Crystal, System, Functional, Remark, Result
amorphous InGaZnO4 of low density (5.53 g/cm³), "Ga atom (neighbours O at 1.84, 1.86, 1.87 and 1.89 Å; nearest metal Zn at 3.05 Å), defect-free, quenched sample 6", HSE06 ΔSCF on r2SCAN geometries, not checked against measurements; a learned potential made the glass, "EB(Ga 2p) − ⟨EB(Ga 2p, defect-free film)⟩ 0.21 eV"
polar orthorhombic Pca2₁ ZrO2 with an O vacancy at the 180° domain wall on (100), "with the tetragonal pattern reversed and the polar layers in register, charge 0, defect at (0.25, 0.75, 0.25) of the non-polar parent's cell, 3-fold O site, one defect per 51 Å² of wall, wall moving with oxygen crossing the cation plane", LDA on r2SCAN+rVV10 geometries, not checked against measurements, clean-wall barrier for an equal wall area 0.103 eV
Si(111) covered by 1 ML H (one per top Si atom), "etch step (*Si)SiHF2 → *SiF + SiHF(g) (SiHF leaving), 1.15 nm² supercell", r2SCAN+rVV10, this method missed its lab check on desorption, ΔE to the separated products 2.95 eV
Si–Ge bond cleavage in SiH(GeH3)(OH)-GeH3 (a cluster model of SiGe) by OH⁻ in aqueous solution, "3 additional explicit water molecules, 1 M etchant, associative mechanism", ωB97M-V/C-PCM//B3LYP-D4, this method missed its lab check, "ΔGRC relative to isolated reactants (T = 25 °C) -17.4 kJ mol⁻¹; Gibbs free energy of the first transition state (Si-O bond formation and H transfer) relative to the separated reactants at 25 °C 31.9 kJ mol⁻¹; Gibbs energy change from the separated reactants to the first intermediate (adduct) at 25 °C -9.9 kJ mol⁻¹; Gibbs free energy of TS2 (Si–Ge bond cleavage) relative to the separated reactants at 25 °C -0.4 kJ mol⁻¹; Gibbs free energy of the second intermediate (bond cleaved, new group on the central atom) relative to the separated reactants at 25 °C -41.4 kJ mol⁻¹; Gibbs free energy of TS3 (H transfer) relative to the separated reactants at 25 °C -23.6 kJ mol⁻¹"
one Mo adatom on 0.25 ML N/Cu(111), -, PBEsol, "not checked against measurements; the adatom is metastable, as it's lower once it enters or rearranges the surface; it may sink or react before it hops; the added element's arrangement is assumed", lowest hopping diffusion barrier 2.183 eV
(0001) face of beta-Si3N4 carrying 6.0 NH2 sites and 6.0 NH sites per nm², "band of the N-H stretch of weakly hydrogen-bonded NH bonded to two Si (mixed with the antisymmetric N-H stretch of NH2 bonded to Hf and Si; one mode per cell) at the reacting site after the step N-H* + Hf(NEtMe)4 → N-Hf(NEtMe)3* + HNEtMe, 1.5 nm² surface cell", rev-vdW-DF2, not checked against measurements; the product may have lower forms, surface-normal component of the infrared intensity per cell 2.2 km/mol
densified non-crystalline SiO2, "one Cl2 molecule, bottleneck geometry for a single cell: centre to nearest atom of the empty glass 1.96 Å, ring composition 9 Si and 9 O, shortest guest–glass separation Cl···O 2.59 Å", rev-vdW-DF2 on r2SCAN+rVV10 geometries, "not checked against measurements; the glass is a bond-switching model; for the intact gas, which may also react with the glass", "gas permeation barrier, taken as the maximum insertion energy along the easiest path through the glass with respect to the free gas 2.68 eV; bottleneck energy of the easiest diffusion path through the glass, relative to the most stable site 2.65 eV"
P replacing Ru at the coincidence heterointerface of RuAl(110) and the Ta-terminated (0001) face of WC-prototype TaN, "optimal segregation site, A = 1.51 nm² per solute, coincidence lattice of 6:10 surface meshes, azimuthal rotation 24.7°, TaN strained by 1.6% and -0.5%", r²SCAN, "an idealized interface, with no sites tried inside the TaN; a lower, rearranged form isn't counted", d_min(P-Ru) at the P solute 2.30 Å; d_min(P-Al) at the P solute 2.36 Å; d_min(P-Ta) at the P solute 2.36 Å; q_Bader of the P solute -1.56 e; site volume of the P solute from Voronoi tessellation 14.7 Å^3
formation of the neutral complex [Zn(H2P2O7)(H2O)4] from [Zn(H2O)6]²⁺ and H2P2O7²⁻ with release of 2 H2O in aqueous solution, "ligand, in any protonation state: pyrophosphate", ωB97M-V/SMD//B3LYP-D4 with 12 explicit outer waters, this method missed its lab check; the method's mean absolute error on like measurements is 1.8 log units, log₁₀ K_bind (25 °C) 5.2; standard Gibbs free energy of reaction at 25 °C -29.6 kJ mol⁻¹
gaseous BMe2(PH3), name: dimethyl(phosphine)boron, ωB97M-V//ωB97X-D3(BJ), -, H 1s character of the added electron's orbital in the geometry-optimised anion 73 %; B 2p character of the added electron's orbital in the geometry-optimised anion 7 %; P 3p character of the added electron's orbital in the geometry-optimised anion 7 %; B 2s character of the added electron's orbital in the geometry-optimised anion 4 %; proportion of the added electron's orbital lying outside the occupied shells of the free atoms at the optimized anion geometry 6 %; excess-electron orbital RMS radius (optimised anion) 1.9 Å
near-interface V_O at the 4H-SiC(1-100)/SiO2 interface, "2-coordinated site (all Si) in amorphous SiO2, 5.5 Å away from interface 2", r²SCAN, one site in one model; shallow levels aren't counted, "equilibrium defect charge at EF − EV = 0, referenced to the 4H-SiC valence band 2 e; most stable charge state when EF lies at the CBM of 4H-SiC 0.00 e"
"MeSH adsorbed on Ir(111), with a quarter layer of O in fcc hollows (2×2)", "adsorbed as the whole molecule, 0.98 per square nanometre", rev-vdW-DF2, -, shortest bond from adsorbate S to surface Ir 2.34 Å